DFT results

* rearranged configuration of clean monoclinic HfO2(001) after HCl adsorption at 5.7 molecules/nm², reaction HCl(g) → HCl(surface, split or whole), 1.05 nm² cell: r2SCAN+rVV10 (remark: not checked against measurements; a rebuilt layer, which a real surface needn't reach) coverage-averaged reaction energy, 0 → this coverage -1.80 eV, interval-averaged reaction energy (coverage from 2.8/nm² to the current coverage) -1.40 eV
* hydroxylated bixbyite Y2O3(111) (3.1 bridging OH/nm²) after adsorption of 0.5 HF/nm², reaction HF(g) → HF(surface, split or whole), 1.94 nm² cell: RPBE//r2SCAN+rVV10 (remark: not checked against measurements) coverage-averaged reaction energy, 0 → this coverage -1.90 eV
* H-adsorbed Ir(111) (θ = 1.3 H/nm², initially adsorbate-free surface), reaction H(g) → H(surface), 0.76 nm² cell: r2SCAN+rVV10 (remark: this method missed its lab check) coverage-averaged reaction energy, 0 → this coverage -2.96 eV
* initially bare wurtzite ZnO(10-10) after replacing 0.7 O per nm² by 2 Cl apiece, reaction O(surface) + Cl2(g) → 2 Cl(surface) + 1/2 O2(g), 1.34 nm² cell: HSE06//r2SCAN+rVV10 (remark: not checked against measurements) coverage-averaged reaction energy, 0 → this coverage -1.62 eV
* rearranged form of amorphous SiO2 with OH, after adsorbing 0.7 HCl per nm², reaction HCl(g) → HCl(surface, split or whole), 1.45 nm² cell: rev-vdW-DF2//r2SCAN+rVV10 (remark: not checked against measurements; one patch of a glass that a learned potential made) coverage-averaged reaction energy, 0 → this coverage -0.48 eV
* Si(111), with one H on each top Si atom, after replacing 2.6 H per nm² by F, reaction H(surface) + HF(g) → F(surface) + H2(g), 1.15 nm² cell: RPBE//r2SCAN+rVV10 (remark: r2SCAN+rVV10 missed its lab check on metals) coverage-averaged reaction energy, 0 → this coverage -0.84 eV, interval-averaged reaction energy (coverage from 0.9/nm² to the current coverage) -0.83 eV
* initially bare InP(110), after adsorbing 5.4 Cl per nm², reaction 1/2 Cl2(g) → Cl(surface), 1.47 nm² cell: HSE06//r2SCAN+rVV10 (remark: r2SCAN+rVV10 missed its lab check on metals; a rebuilt layer, which a real surface needn't reach) coverage-averaged reaction energy, 0 → this coverage -1.73 eV, interval-averaged reaction energy (coverage from 4.1/nm² to the current coverage) -1.55 eV
* H-adsorbed Ni(111) (θ = 4.8 H/nm², initially adsorbate-free surface), reaction H(g) → H(surface), 0.62 nm² cell: rev-vdW-DF2//r2SCAN+rVV10 (remark: r2SCAN+rVV10 missed its lab check; its electronic state is in doubt) coverage-averaged reaction energy, 0 → this coverage -2.97 eV
* AlN(10-10) (initially clean) + 4.3 HF(ads) per nm², reaction HF(g) → HF(surface, split or whole), 0.93 nm² cell: RPA@PBEsol//r2SCAN+rVV10 (remark: not checked against measurements) coverage-averaged reaction energy, 0 → this coverage -3.61 eV
* rearranged OH-terminated amorphous InGaZnO4 with 6.9 OH/nm² replaced by Cl, reaction OH(surface) + HCl(g) → Cl(surface) + H2O(g), 1.16 nm² cell: r2SCAN+rVV10 (remark: not checked against measurements; a rebuilt layer, which a real surface needn't reach; one patch of a glass that a learned potential made) coverage-averaged reaction energy, 0 → this coverage -0.40 eV, interval-averaged reaction energy (coverage from 5.2/nm² to the current coverage) -0.02 eV
* Br-adsorbed Al(111) (θ = 10.9 Br/nm², initially adsorbate-free surface), reaction 1/2 Br2(g) → Br(surface), 0.83 nm² cell: r2SCAN+rVV10 (remark: this method missed its lab check; a rebuilt layer, which a real surface needn't reach) coverage-averaged reaction energy, 0 → this coverage -1.91 eV, interval-averaged reaction energy (coverage from 7.3/nm² to the current coverage) -1.93 eV
* fluorinated α-Al2O3(0001), with 15.3 bridging F per nm², after adsorbing 4.4 HF per nm², reaction HF(g) → HF(surface, split or whole), 1.37 nm² cell: r2SCAN+rVV10 (remark: not checked against measurements; a rebuilt layer, which a real surface needn't reach) coverage-averaged reaction energy, 0 → this coverage -0.67 eV, interval-averaged reaction energy (coverage from 2.9/nm² to the current coverage) -0.73 eV
* H adsorbed on clean Ge(100)-p(2×2) with tilted dimers, 1.6 atoms/nm², reaction 1/2 H2(g) → H(surface), 1.28 nm² cell: r2SCAN+rVV10 (remark: this method missed its lab check on metals) coverage-averaged reaction energy, 0 → this coverage -0.62 eV
* hydroxylated β-Ga2O3(010) (initially 5.8 terminal and 5.8 bridging OH/nm²) with 8.7 OH/nm² replaced by Cl, reaction OH(surface) + HCl(g) → Cl(surface) + H2O(g), 1.37 nm² cell: HSE06//r2SCAN+rVV10 (remark: not checked against measurements; a rebuilt layer, which a real surface needn't reach) coverage-averaged reaction energy, 0 → this coverage -0.16 eV, interval-averaged reaction energy (coverage from 5.8/nm² to the current coverage) 0.22 eV
* Br-adsorbed Cu(111) (θ = 13.7 Br/nm², initially adsorbate-free surface), reaction 1/2 Br2(g) → Br(surface), 0.66 nm² cell: RPBE//r2SCAN+rVV10 (remark: r2SCAN+rVV10 missed its lab check; a rebuilt layer, which a real surface needn't reach) coverage-averaged reaction energy, 0 → this coverage -0.81 eV, interval-averaged reaction energy (coverage from 9.1/nm² to the current coverage) -0.82 eV
* initially bare NiAl(110), after adsorbing 1.1 H per nm², reaction H(g) → H(surface), 0.92 nm² cell: rev-vdW-DF2//r2SCAN+rVV10 (remark: r2SCAN+rVV10 missed its lab check) coverage-averaged reaction energy, 0 → this coverage -2.72 eV
* initially clean α-MoO3(010) surface with 5.4 O atoms per nm² each replaced by 2 F, reaction O(surface) + F2(g) → 2 F(surface) + 1/2 O2(g), 1.29 nm² cell: rev-vdW-DF2//r2SCAN+rVV10 (remark: not checked against measurements; a rebuilt layer, which a real surface needn't reach; the slab may be too thin) coverage-averaged reaction energy, 0 → this coverage -3.35 eV
* initially bare bixbyite In2O3(111), after replacing 10.1 O per nm² by S, reaction O(surface) + H2S(g) → S(surface) + H2O(g), 1.78 nm² cell: (RPA+rSE)@PBEsol//r2SCAN+rVV10 (remark: not checked against measurements; a rebuilt layer, which a real surface needn't reach) coverage-averaged reaction energy, 0 → this coverage -0.33 eV
* initially bare Ru(0001), after adsorbing 1.3 H per nm², reaction 1/2 H2(g) → H(surface), 0.76 nm² cell: r2SCAN+rVV10 (remark: this method missed its lab check) coverage-averaged reaction energy, 0 → this coverage -0.71 eV
* 4H-SiC(0001), with one OH on each top Si atom, after replacing 1.0 OH per nm² by F, reaction OH(surface) + 1/2 F2(g) → F(surface) + 1/2 O2(g) + 1/2 H2(g), 0.98 nm² cell: rev-vdW-DF2//r2SCAN+rVV10 (remark: r2SCAN+rVV10 missed its lab check on metals; on the hexagonally stacked one of this polytype's two terraces; the starting surface has a lower form) coverage-averaged reaction energy, 0 → this coverage -0.43 eV
* hydroxylated anatase TiO2(001), with 4.7 terminal OH per nm², after replacing 0.8 OH per nm² by Br, reaction OH(surface) + 1/2 Br2(g) → Br(surface) + 1/2 O2(g) + 1/2 H2(g), 1.28 nm² cell: RPBE//r2SCAN+rVV10 (remark: not checked against measurements; a rebuilt layer, which a real surface needn't reach) coverage-averaged reaction energy, 0 → this coverage 1.77 eV
* rearranged hydroxylated hexagonal La2O3(0001) surface with OH groups, after substitution of F for 7.5 OH per nm², reaction OH(surface) + 1/2 F2(g) → F(surface) + 1/2 O2(g) + 1/2 H2(g), 1.20 nm² cell: RPBE//r2SCAN+rVV10 (remark: not checked against measurements) coverage-averaged reaction energy, 0 → this coverage -1.21 eV
* rearranged form of bare C54-TiSi2(001), after adsorbing 15.3 Cl per nm², reaction Cl(g) → Cl(surface), 1.57 nm² cell: rev-vdW-DF2//r2SCAN+rVV10 (remark: not checked against measurements; a rebuilt layer, which a real surface needn't reach) coverage-averaged reaction energy, 0 → this coverage -3.36 eV
* fluorine-covered rutile SnO2(110) carrying 4.7 terminally bound and 4.7 bridge-bonded F per nm², onto which 3.1 HF per nm² have been adsorbed, reaction HF(g) → HF(surface, split or whole), 1.29 nm² cell: RPBE//r2SCAN+rVV10 (remark: not checked against measurements; a rebuilt layer, which a real surface needn't reach; sensitive to the slab's thickness) coverage-averaged reaction energy, 0 → this coverage -0.30 eV, interval-averaged reaction energy (coverage from 1.6/nm² to the current coverage) -0.59 eV